DFT results

1. HCl-treated amorphous Al₂O₃ (bare before treatment, 9.9 HCl/nm² adsorbed), removal of one surface atom as H2O(g), 1.11 nm² cell: RPBE//r2SCAN+rVV10 (remark: not checked against measurements; a rebuilt layer, which a real surface needn't reach; an upper bound; one patch of a glass that a learned potential made) ΔE_removal at the most favorable site found, with any ligands drawn from the surface 0.66 eV
2. bare Ru(0001) following nitrogen adsorption, 7.9 × 10¹⁴ cm⁻² N added, removal of one surface atom as Ru(g), 0.76 nm² cell: RPBE//r2SCAN+rVV10 (remark: not checked against measurements; an upper bound) ΔE_removal at the most favorable site found, with any ligands drawn from the surface 7.59 eV
3. fluorinated bixbyite In2O3(111), with 3.4 bridging F per nm², after adsorbing 4.5 HF per nm², removal of one surface atom as InF3(g), 1.78 nm² cell: r2SCAN+rVV10 (remark: not checked against measurements; a rebuilt layer, which a real surface needn't reach; an upper bound) ΔE_removal at the most favorable site found, with any ligands drawn from the surface 4.93 eV
4. bare Pt(111) following iodine adsorption, 11.2 × 10¹⁴ cm⁻² I added, removal of one surface atom as PtI4(g), 0.80 nm² cell: r2SCAN+rVV10 (remark: not checked against measurements; a rebuilt layer, which a real surface needn't reach; an upper bound) ΔE_removal at the most favorable site found, with any ligands drawn from the surface 2.75 eV